First-principles data

Calculations on AlFe4B4 in #71 with r²SCAN yield an atomic volume of 8.6 Å3/atom.

With the Bethe-Salpeter equation (on r2SCAN's bands), we obtain for Pb2SnO4 in P42/mbc a Bethe-Salpeter binding energy Eb of the first singlet exciton of 0.215 eV and an offset above S1 of the lowest singlet exciton that is not optically dark of 0.000 meV.

Calculations on TiZrSr2N4 in #99 (start: r²SCAN) with G0W0 from r2SCAN yield a lowest direct r2SCAN+G0W0 bandgap of 2.20 eV and a minimum direct gap minus fundamental gap from G0W0 on top of r2SCAN of 0.02 eV.

Calculations on Sc5Ti4Pt18 in F-43m with r²SCAN yield an enthalpy of formation of -0.97 eV per atom.

Calculations on the Cu interstitial in Mo2Nb2O11 in #2 with r²SCAN (remark: may include the filling of a band) yield an interstitial copper binding energy of -1.02 eV.

With r²SCAN, we obtain for the Pb26CsHSe26 (210) surface in #225 a surface energy γ of 0.26 J m⁻².

With r²SCAN, we obtain for AlRe5WV3 in #139 a mass density of 15.17 g/cm³, an E_compound − E_competing phases of 9 meV/atom, a cohesion energy of 6.68 eV per atom and a Fermi-level density of states of 0.40 per eV per atom.

Calculations on Ti2BC in Cmcm (compare: mixture) with BEEF-vdW against the same mixture relaxed again yield a BEEF-vdW energy relative to the mixture of competing phases of 37 meV/atom.

Calculations on the ordered In0.25Al0.75N (31-3) surface in #8 with r²SCAN yield a surface energy γ of 1.98 J m⁻².

With r2SCAN+rVV10, we obtain for the (210) surface of PbICl in P4/nmm a surface energy γ of 0.31 J m⁻².

Calculations on Cu3Ba4Te3 in #164 with r²SCAN yield a total magnetic moment per atom of 0.00 Bohr magnetons per atom.

With r²SCAN, we obtain for Na2ThMoO6 in Cmc21 a mass density of 5.21 g/cm³, an E_compound − E_competing phases of 155 meV/atom and a cohesion energy of 5.74 eV per atom.